{"compound": "MnFeAs", "space_group": "P-62m", "method": "r²SCAN", "shear modulus [GPa]": 48, "Young modulus [GPa]": 120}
{"compound": "Al1 Hf1 Zn1", "space_group": "Imma, #74", "method": "r²SCAN", "shear modulus [GPa]": 93, "Young modulus [GPa]": 223}